First-principles data

crystal  symmetry  system  method  remark  result
Cu5In  P-62m  -  r2SCAN+D3(BJ)-ATM  -  ΔE_f 0.0 eV atom⁻¹
tetragonal ScSrSb  No. 129  -  GGA-PBEsol  without LO-TO splitting  highest optical phonon frequency at Γ 228 cm-1
tetragonal Nb4HfN5(100) surface  No. 87  film 14.1 angstroms in thickness  HISS  -  calculated band gap E_g 0.0 eV
CaScZn4  F-43m  Ag substituting for Zn, 1 in 16  HSE  -  substitution energy 0.1 eV
chalcopyrite magnesium silicon arsenide  -  -  GGA-PBEsol  -  ΔE_f -0.3 eV atom⁻¹
tetragonal ZnPt5As  No. 123  Al_As, site fraction 1/4  MS0  doubtful: it includes the strain energy of another functional's geometry  substitution energy -0.7 eV
triclinic Mo9Ta2(001) surface  No. 2  film 13.6 angstroms in thickness  GGA-PBEsol  -  workfunction 3.8 eV
Cu4Pt2La3  -  (001)-oriented film, thickness ≈ 8 Å, indexed as {10-11} in the underlying hexagonal cell, Au substituted for the outermost Cu  GGA-PBEsol  -  density of states within about 0.2 eV of the Fermi energy 0.546 states/eV per atom